First-principles data

compound	space group	case	functional	density [g/cm³]	volume change from the perfect crystal with as many sites (uncertain by 0.5 points or more) [%]
ruthenium aluminide	Pm-3m	randomly distributed substitutional Sb on Al sites, concentration 12% on the aluminum sublattice, 6.1 per 100 sites overall	DFT-PBEsol	8.54	2.9